Calculated properties

Within r2SCAN+U, Ca3Mo2Si4O14 (space group C2/c) is found to have an average atomic basin volume of calcium from Bader analysis of 12.3 Å³, an average atomic basin volume of molybdenum from Bader analysis of 12.4 Å³, an average atomic basin volume of silicon from Bader analysis of 2.8 Å³ and an average atomic basin volume of oxygen from Bader analysis of 14.8 Å³.

Sr2Co(SeO3)3 (space group P-1, triclinic) was studied in r2SCAN+U, where its stiffness coefficient c24 equals 7.7 GPa, its stiffness coefficient c25 equals -1.2 GPa, its stiffness coefficient c26 equals 2.6 GPa, its stiffness coefficient c34 equals 2.8 GPa, its stiffness coefficient c35 equals 2.9 GPa and its stiffness coefficient c36 equals -3.8 GPa.